Al3Sc in Pm-3m, randomly placed interstitial O atoms, 5.8 per 100 lattice sites by PBEsol → typical distance from O to the nearest O 3.74 Å, typical distance from O to the nearest Sc 2.12 Å, typical distance from O to the nearest Al 1.83 Å, typical distance from Sc to the nearest Sc 4.02 Å, typical distance from Sc to the nearest Al 2.84 Å, typical distance from Al to the nearest Al 2.84 Å
Mo in No. 229, random distribution of interstitial oxygen, 6.0 defects per 100 lattice sites by PBEsol (remark: not fully relaxed) → typical distance from O to the nearest O 3.38 Å, typical distance from O to the nearest Mo 1.97 Å, typical distance from Mo to the nearest Mo 2.62 Å
Pd2Si in P-62m, randomly placed interstitial O atoms, 5.8 per 100 lattice sites by PBEsol (remark: many defects may have changed form on relaxing; a cell changed shape, which a film might not allow) → typical distance from O to the nearest O 4.25 Å, typical distance from O to the nearest Si 1.72 Å, typical distance from O to the nearest Pd 2.27 Å, typical distance from Si to the nearest Si 3.33 Å, typical distance from Si to the nearest Pd 2.40 Å, typical distance from Pd to the nearest Pd 2.76 Å
Ru2Al3 in No. 139, random distribution of interstitial oxygen, 3.0 defects per 100 lattice sites by PBEsol → typical distance from O to the nearest O 4.76 Å, typical distance from O to the nearest Ru 2.05 Å, typical distance from O to the nearest Al 1.75 Å, typical distance from Ru to the nearest Ru 3.02 Å, typical distance from Ru to the nearest Al 2.49 Å, typical distance from Al to the nearest Al 2.74 Å
NiAl in No. 221, random distribution of interstitial oxygen, 6.1 defects per 100 lattice sites by PBEsol (remark: not fully relaxed) → typical distance from O to the nearest O 3.02 Å, typical distance from O to the nearest Al 1.80 Å, typical distance from O to the nearest Ni 1.94 Å, typical distance from Al to the nearest Al 2.80 Å, typical distance from Al to the nearest Ni 2.40 Å, typical distance from Ni to the nearest Ni 2.72 Å
W in Im-3m, randomly placed interstitial O atoms, 12.0 per 100 lattice sites by PBEsol (remark: not fully relaxed) → typical distance from O to the nearest O 2.45 Å, typical distance from O to the nearest W 1.97 Å, typical distance from W to the nearest W 2.63 Å
HfN in No. 225, random distribution of O on the N sublattice, c = 12.0/100 per lattice site, or 24% relative to N sites only by PBEsol → typical distance from O to the nearest O 3.07 Å, typical distance from O to the nearest N 3.11 Å, typical distance from O to the nearest Hf 2.26 Å, typical distance from N to the nearest N 3.15 Å, typical distance from N to the nearest Hf 2.19 Å, typical distance from Hf to the nearest Hf 3.07 Å